N diffusion along the Σ5 (001) twist grain boundary in bcc Mo
functional: RPBE
remark: the same calculation in r2SCAN missed its lab check
substitutional N energy relative to the most stable N site there: 1.70 eV
energy of N in the interstitial position above its ground-state configuration there: 0.00 eV